HSE run on V_O in amorphous In-La-O (In:La = 5:1 at. ratio), mean over 4 sites with 4 In around the O site (remark: a learned potential made the glass; probably too shallow; leaves out levels buried in the valence band; some of its traps are shallow in r2SCAN, and may ionise in a larger cell) finished: filled Kohn-Sham defect level relative to the conduction band minimum (charge 0) = -0.89 eV
r²SCAN run on oxygen vacancy in 3:1:2 amorphous In-W-Zn oxide (In:W:Zn cation ratio), mean over sites (remark: a learned potential made the glass; probably too shallow; leaves out levels buried in the valence band, so may be too shallow; some of its traps are shallow in r2SCAN, and may ionise in a larger cell) finished: filled Kohn-Sham defect level relative to the conduction band minimum (charge 0) = -1.11 eV